First-principles data

Mn1 O1 Pm1 Se2 [P4/nmm, tetragonal] / DFT (r2SCAN) (remark: 4f levels left out) / M_tot (excl. 4f) 4 μB per formula unit / μ₀M (excl. 4f moments) 0.46 T / Fermi-level spin polarization in percent (4f moments excluded) 100
holmium cobalt carbide HoCoC [P42/mmc, tetragonal] / DFT (r2SCAN) / M_tot (excl. 4f) 0.00 μB per formula unit
terbium iron silicide TbFeSi [P4/nmm, tetragonal] / DFT (r2SCAN) / M_tot (excl. 4f) 0.00 μB per formula unit
dysprosium manganese oxide Dy5Mn2O12 [C2/m, monoclinic] / r2SCAN+U (remark: 4f levels left out) / M_tot (excl. 4f) 5 μB per formula unit / μ₀M (excl. 4f moments) 0.24 T / Fermi-level spin polarization in percent (4f moments excluded) 98